{"compound": "Ca2ScRh7P3", "space_group": "I-4m2, #119", "system": "Ti replacing Ca, 1 in 4", "method": "PET-MAD-S 1.6 (machine-learned potential)", "substitution energy [eV]": 0.92}
{"compound": "TaV2C2", "space_group": "R-3m", "system": "Mn substituting for V, 1 in 14", "method": "r2SCAN", "substitution energy [eV]": 0.88}
{"compound": "Li2NiIn", "space_group": "F-43m, #216", "system": "Zn replacing Li (next to 4 Li and 4 Ni), 1 in 16", "method": "PBEsol", "substitution energy [eV]": -0.35}
{"compound": "Cd2P3I", "space_group": "C2/c, #15", "system": "Te replacing I, 1 in 6", "method": "BEEF-vdW", "substitution energy [eV]": 1.37}
{"compound": "chalcopyrite CdGeP2", "space_group": "I-42d, #122", "system": "Ti replacing Cd, 1 in 8", "method": "r2SCAN+rVV10", "substitution energy [eV]": -0.31}
{"compound": "CaMg2Zn9", "space_group": "C2/m, #12", "system": "Hg replacing Zn (site 2 of 3), 1 in 27", "method": "LDA", "remark": "doubtful: it includes the strain energy of another functional's geometry", "substitution energy [eV]": 0.13}
{"compound": "B1 InP", "system": "Mg replacing In, 1 in 16", "method": "PBEsol", "remark": "doubtful", "substitution energy [eV]": -0.54}
{"compound": "AcZnPO", "space_group": "P4/nmm, #129", "system": "Si replacing P, 1 in 8", "method": "SevenNet-0 (machine-learned potential)", "substitution energy [eV]": 1.49}
{"compound": "beta-B3Si", "system": "C replacing B (site 4 of 4), 1 in 24", "method": "r2SCAN", "substitution energy [eV]": 1.90}
{"compound": "ordered Cs0.5Rb0.5BrF", "space_group": "I4mm, #107", "system": "Ba replacing Rb, 1 in 5", "method": "HSE06", "substitution energy [eV]": -3.10}
{"compound": "hexagonal PuGa3", "system": "Zn replacing Ga, 1 in 18", "method": "LDA", "remark": "not the ground state; doubtful: it includes the strain energy of another functional's geometry", "substitution energy [eV]": 0.55}
{"compound": "ordered Mg2Si0.25Ge0.75", "space_group": "Pm-3m, #221", "system": "Sb replacing Ge, 1 in 6", "method": "PET-OMat-S+D3(BJ) (machine-learned potential)", "substitution energy [eV]": 0.24}
{"compound": "LiGaSi2O6", "space_group": "C2/c", "system": "Sb substituting for Si, 1 in 8", "method": "MACE-MPA-0 (machine-learned potential)", "substitution energy [eV]": 5.85}
{"compound": "CdZnGeO4", "space_group": "Imma", "system": "In substituting for Zn, 1 in 4", "method": "r2SCAN", "remark": "doubtful", "substitution energy [eV]": 0.69}
{"compound": "BaNi2Al9", "space_group": "P6/mmm, #191", "system": "Zn replacing Ni, 1 in 4", "method": "r2SCAN", "substitution energy [eV]": 2.93}
{"compound": "Ti2MoCo", "space_group": "Fm-3m, #225", "system": "Sc replacing Ti, 1 in 16", "method": "PET-OMat-S (machine-learned potential)", "substitution energy [eV]": 0.92}
{"compound": "Nb4AlC2", "space_group": "Cmcm, #63", "system": "Cd replacing Al, 1 in 4", "method": "PET-OMAD-S (machine-learned potential)", "substitution energy [eV]": 1.37}
{"compound": "HfTaC2", "space_group": "P3m1, #156", "system": "Mn replacing Hf (site 1 of 3), 1 in 9", "method": "r2SCAN", "remark": "doubtful: the run may have ended in a false, metastable or unconverged electronic or spin state", "substitution energy [eV]": 4.57}
{"compound": "CsKO2", "space_group": "C2/c", "system": "Ba substituting for K, 1 in 8", "method": "MACE-MPA-0 (machine-learned potential)", "substitution energy [eV]": -1.55}
{"compound": "Si4CGe3", "space_group": "I-42m, #121", "system": "B replacing C, 1 in 8", "method": "r2SCAN", "remark": "doubtful", "substitution energy [eV]": 0.02}
{"compound": "Sn4BiTe5", "space_group": "I4/m, #87", "system": "S replacing Te (next to 1 Bi and 5 Sn), 1 in 15", "method": "r2SCAN", "substitution energy [eV]": -0.09}
{"compound": "ordered TaW0.5Mo0.5C2", "space_group": "P3m1, #156", "system": "Nb replacing Ta (site 1 of 2), 1 in 8", "method": "r2SCAN+SOC", "substitution energy [eV]": 0.11}
{"compound": "Mg2Pd3Cu3", "space_group": "Pmmm, #47", "system": "Li replacing Cu (next to 4 Cu, 4 Mg and 4 Pd), 1 in 12", "method": "r2SCAN", "substitution energy [eV]": -0.18}
{"compound": "α-CdP2", "system": "Pb replacing P (site 2 of 2), 1 in 16", "method": "r2SCAN", "substitution energy [eV]": 1.74}